Calculated properties

With r2SCAN, we obtain for FePdNi [I4mm] an atomic volume of 13 Å³/atom.

With PBEsol, we obtain for ordered In<sub>0.5</sub>Ga<sub>1.5</sub>Al<sub>2</sub>NP<sub>3</sub> [Cm] an atomic volume of 19 Å³/atom.

With PBEsol, we obtain for Fe6GaCd [P4/mmm] (remark: without LO-TO splitting) a top zone-centre optical mode of 287 cm^-1.

Calculations on ordered Hf<sub>0.5</sub>Zr<sub>0.5</sub>VN<sub>2</sub> [R3m] with PET-OMat-S (machine-learned potential) yield an elastic stiffness constant C<sub>44</sub> of 151.8 GPa, a polycrystalline Poisson's ratio ν (Hill average) of 0.274, a longitudinal wave speed c<sub>L</sub> in a polycrystal of 6.918 km/s, a S-wave velocity of the polycrystalline material of 3.858 km/s and an elastic-constant Debye temperature T<sub>D</sub> of 586.0 K.

With MACE-MPA-0 (machine-learned potential), we obtain for YCu<sub>2</sub>Sn<sub>2</sub> [P4/nmm] (-2% (001) biaxial strain) a strain-induced change in total energy of 4.767 meV atom⁻¹ and an average in-plane stress (tensile positive) of -1.903 GPa.

Calculations on an ultrathin sheet of Ge<sub>2</sub>Bi<sub>2</sub>Se<sub>5</sub> (both in-plane lattice constants changed by +0.5%) with MACE-MPA-0 (machine-learned potential) yield a strain-induced change in total energy of 0.308 meV atom⁻¹ and an average in-plane stress σ<sub>2D</sub> (+ tensile, − compressive) of 0.607 N/m.

With r2SCAN, we obtain for ordered KZr<sub>0.5</sub>Ti<sub>0.5</sub>O<sub>3</sub> [Cm] (uniaxial strain ∥ [100]: -0.8%) (remark: doubtful) a hole effective mass (harmonic mean over directions) of 4.703 m_e.

With r2SCAN, we obtain for Cs<sub>2</sub>CaZn<sub>2</sub>S<sub>4</sub> [C2/m] (uniaxial strain ∥ [010]: +2%) a strain-induced change in total energy of 1.932 meV atom⁻¹ and a uniaxial tensile stress (negative in compression) of 1.142 GPa.

With r2SCAN+rVV10, we obtain for TiMn<sub>2</sub>Se<sub>6</sub> [P-3m1] (P = 1 GPa) a density of electronic states g(E) within roughly 0.2 eV on either side of the Fermi level of 0.300 states/eV per atom, an electron spin polarization in an energy window around E<sub>F</sub> of 63.49 % and a max. atomic spin moment m<sub>s</sub> of 3.369 Bohr magnetons.

Calculations on KIrSe<sub>2</sub> [P-3m1] with PBEsol yield a min. optical phonon freq. at Γ (imag. as negative) of 95.32 cm^-1.

Calculations on ordered Ni<sub>3</sub>Zn<sub>0.5</sub>Cd<sub>0.5</sub> [P-6m2] with PBEsol yield an atomic volume of 12 Å³/atom.

Calculations on Ag<sub>2</sub>BiSbO<sub>4</sub> [C2] with r2SCAN (remark: doubtful: two programs disagree under PBEsol) yield a hole effective mass (harmonic mean over directions) of 1.878 m_e.